We ran MACE-MPA-0 (machine-learned potential) on orthorhombic Ta2NbGe6(001) surface (C222) (thickness t = 20.4 Å) and found that its E_surf is 1.45 J/m2.